Calculated properties

compound; symmetry; system; method; remark; result
Hf2N2Te; P21/m; -; G0W0 with spin-orbit coupling; -; computed band gap 1.91 eV
PaB2; P6/mmm; -; r²SCAN; -; volume 12.0 Å³ per atom
Fe6AlB6; Cmmm; (010) surface; RPBE; on (010), with the saddle 0.01 eV below the gas; barrier to splitting gaseous H2O in RPBE 0.00 eV
LiAlC; F-43m; interstitial H; r2SCAN, against HSE06's band edges; -; "defect's donor level, below the conduction-band bottom 0.07 eV; defect's acceptor level, above the valence-band top 1.48 eV; defect's deepest level, from the nearer band edge 0.07 eV; formation energy of interstitial H⁺ at the valence-band top 0.61 eV"
Th2Co3; Cmce, #64; -; r²SCAN; -; "largest atomic moment 1.47 μB; magnetisation 0.00 T; size of the spin polarisation at Fermi level 0.00 %; lead of parallel spins over the best other order -28 meV per magnetic atom"
Ti4AlC2Cl; P63/mmc; -; r²SCAN; -; volume 13.7 Å³ per atom
Zr2Si; I4/mcm, #140; (332) slab; r2SCAN+rVV10; -; work function 3.99 eV
Ga2Ti4N3; R-3m, #166; -; r²SCAN; -; volume 12.0 Å³ per atom